| Crystal | System | Method | Remark | ¹⁷O quadrupole coupling constant (C_Q) [MHz] | EFG asymmetry parameter η |
|---|---|---|---|---|---|
| amorphous In-Ga oxide (In:Ga = 3:1) | O atom (bonded to 4 In; to 3 In without the defect; 3.65 Å from the defect) at interstitial H (charge -1; as a hydroxyl; nearest metals Ga at 2.5 Å, In at 2.6 Å, In at 2.9 Å, Ga at 3.0 Å and In at 3.1 Å) | r2SCAN meta-GGA | such values missed their lab check; a learned potential made the glass; metals trap two of the electrons, and in HSE06 such forms are almost never as stable as charge +1 | 4.36 | 0.78 |